compound & case & theory & remark & ⁷¹Ga quadrupolar coupling constant C_Q [MHz] \\
\hline
amorphous InGaZnO$_{4}$ quenched at 3 K/ps & Ga atom (bonded to 4 O; 2.40 Å from the defect) at interstitial H (charge -1; as a hydroxyl; nearest metals Ga at 2.4 Å, In at 2.4 Å, Zn at 2.4 Å, In at 2.7 Å and Ga at 3.4 Å) & HSE06 on r²SCAN geometries & such values missed their lab check; a learned potential made the glass; metals trap two of the electrons, and in HSE06 such forms are almost never as stable as charge +1; includes a lasting rearrangement of the glass & -25.0 \\